DFT results

crystal	space group	system	functional	remark	result
AgAl	P2/m	palladium substitutional on silver (next to 10 Ag and 2 Al), 1 of 16 replaced	PBEsol	doubtful	density of states within about 0.4 eV of the Fermi level 0.305 states/eV per atom
N₂TiZr	P6̄m2	-	PBEsol	-	density of states within about 0.4 eV of the Fermi level 0.291 states/eV per atom
Cu₄Mn₂PtS₈Sn	Amm2	-	PBE	-	density of states within about 0.4 eV of the Fermi level 0.417 states/eV per atom; spin polarisation near the Fermi level 28.59 %; largest spin moment on one atom 3.433 μB
Si₂TiZr	Pmn2₁	germanium substitutional on silicon (next to 2 Si, 4 Ti and 3 Zr), x_Ge = 6.25%	PBEsol	-	density of states within about 0.4 eV of the Fermi level 0.365 states/eV per atom
YInGeMoS8	I-4m2	-	PBEsol	doubtful	density of states within about 0.4 eV of the Fermi level 0.265 states/eV per atom
Ge₇Pb	P3m1	neutral germanium vacancy defect (site 2 of 7), 32-site supercell	PBEsol	doubtful	density of states within about 0.4 eV of the Fermi level 0.246 states/eV per atom
PbS₂Ta	P6₃/mmc	gallium substitutional on lead, x_Ga = 12.5%	r²SCAN+rVV10	doubtful	density of states within about 0.4 eV of the Fermi level 0.307 states/eV per atom
NbS₄W	P6̄m2	-	LDA	doubtful	density of states within about 0.4 eV of the Fermi level 0.360 states/eV per atom
Ge₃Ti₅	P6₃/mcm	magnesium substitutional on titanium (8-fold site), 1 of 20 replaced	PBEsol	-	density of states within about 0.4 eV of the Fermi level 0.752 states/eV per atom
Cr3Si	Pm-3n	Ga substituting for Si, 25% Ga	r2SCAN	-	density of states within about 0.4 eV of the Fermi level 0.681 states/eV per atom
STaTe	I4̄m2	neutral tantalum interstitial, 24-site supercell	RPBE	-	density of states within about 0.4 eV of the Fermi level 0.439 states/eV per atom
Co2P	Pnma	-	PBEsol	doubtful	density of states within about 0.4 eV of the Fermi level 0.926 states/eV per atom
rock-salt CTi	-	tungsten substitutional on titanium, 1 of 16 replaced	LDA	-	density of states within about 0.4 eV of the Fermi level 0.217 states/eV per atom
GeNi₂Pt₂Si₃	P4mm	biaxially strained by -2% in the (001) plane	r2SCAN	-	density of states within about 0.4 eV of the Fermi level 0.270 states/eV per atom
Al₄CoCu	P4/mmm	neutral antisite aluminum on the copper sublattice, 24-site supercell	PBEsol	-	density of states within about 0.4 eV of the Fermi level 0.442 states/eV per atom
Pt₂SSe₂Te	Pm	arsenic substitutional on tellurium, x_As = 12.5%	PBE+D3(BJ)	-	density of states within about 0.4 eV of the Fermi level 0.279 states/eV per atom
Ge₂SiSn	Pm	-	TPSS	-	density of states within about 0.4 eV of the Fermi level 0.078 states/eV per atom
dyscrasite (Ag₃Sb)	Pmm2	zinc substitutional on silver (site 3 of 3), x_Zn = 4.17%	PBEsol	-	density of states within about 0.4 eV of the Fermi level 0.276 states/eV per atom
PtS₈Ta₃	-	isolated sheet	WC	-	density of states within about 0.4 eV of the Fermi level 0.533 states/eV per atom
AgNi₇	Fm3̄m	neutral antisite silver on the nickel sublattice (next to 2 Ag and 10 Ni), 32-site supercell	r2SCAN	-	density of states within about 0.4 eV of the Fermi level 1.144 states/eV per atom; spin polarisation near the Fermi level -74.95 %; net spin moment of the cell 18.56 μB; largest spin moment on one atom 0.793 μB
Ge₄Pd₃Pt	Pm	neutral hydrogen interstitial, 32-site supercell	PBE	-	density of states within about 0.4 eV of the Fermi level 0.305 states/eV per atom
C₆Hf₂NbTa₃	P2/m	lead substitutional on tantalum (site 1 of 2), 1 of 6 replaced	r2SCAN	-	density of states within about 0.4 eV of the Fermi level 0.258 states/eV per atom
LaRe2SiC	Cmcm	-	PBE	-	density of states within about 0.4 eV of the Fermi level 0.542 states/eV per atom
C₂Si₃	Cm	boron substitutional on silicon (site 2 of 6), x_B = 16.7%	PBE+D3(BJ)	doubtful	density of states within about 0.4 eV of the Fermi level 0.143 states/eV per atom